First-principles data

According to BLYP, Li2SrSnSe4 (I-42m) (remark: doubtful: it includes the strain energy of another functional's geometry) has a heat of formation of -1.19 eV/atom.
According to WC, BaMgCu2P2 (P-3m1) (remark: doubtful: it includes the strain energy of another functional's geometry) has a heat of formation of -0.64 eV/atom.
At the DFT (r2SCAN) level, NiRuGe2 (P2_1/m) shows a heat of formation of -0.11 eV/atom.
According to hybrid DFT (HSE06), Pb3Zn4Te7 (Cm) has a heat of formation of -0.42 eV/atom.
At the rVV10 level, NiTe2 (P6_3/mmc) shows a heat of formation of -0.06 eV/atom. As measured, NiTe2 (P-3m1) has a formation enthalpy of -21 kcal/mol (298 K).
According to hybrid DFT (HSE06), AgCO3 (R-3c) (remark: doubtful: it includes the strain energy of another functional's geometry) has a heat of formation of -0.74 eV/atom.
According to SevenNet-0+D3(BJ) (machine-learned potential), C4H6O2S2 (P-1) (remark: doubtful: it relaxed to a cell whose proportions differ from the given one's by over 8%) has a heat of formation of -0.44 eV/atom.
At the DFT (r2SCAN) level, CrZr2NbN4 (I-4m2) shows a heat of formation of -1.47 eV/atom.
According to DFT-PBEsol, YPdCd (P-62m) has a heat of formation of -0.70 eV/atom.
According to DFT (r2SCAN), CsZnBiBr6 (P-31c) has a heat of formation of -1.28 eV/atom.
According to DFT (LDA), H4PbNCl3 (R3) (remark: doubtful: it includes the strain energy of another functional's geometry) has a heat of formation of -0.96 eV/atom.
According to rev-vdW-DF2, TeS2 (P-3m1) has a heat of formation of -0.05 eV/atom.
According to PET-OMat-S (machine-learned potential), PdAu2 (Cmmm) has a heat of formation of -0.10 eV/atom.
According to RPA@r²SCAN, CuSe (C2/m) has a heat of formation of -0.15 eV/atom. When CuSe (α, P63/mmc) is measured, the formation enthalpy is -39.5 kJ/mol (298.15 K, direct synthesis calorimetry).
According to DFT-PBEsol, K2S5 (C2/m) has a heat of formation of -0.57 eV/atom. Experiment gives K2S5 (triclinic) a formation enthalpy of -475 kJ/mol, or -0.703 eV/atom.
According to DFT (r2SCAN), Cu2Au3Ge (Cmmm) has a heat of formation of 0.07 eV/atom.